Formula, Symmetry, Functional, Crystallographic density D_x [g/cc], Formation energy with respect to competing phases [meV per atom], Atomization energy per atom [eV atom⁻¹], D(E_F) [per eV per atom]
cubic CoV2S4, "Fd-3m, no. 227", r2SCAN meta-GGA, 3.91, 39, 4.71, 0.41
trigonal Sr4Cu2S3, "P-3m1, no. 164", r2SCAN meta-GGA, 4.10, 51, 4.26, 0.23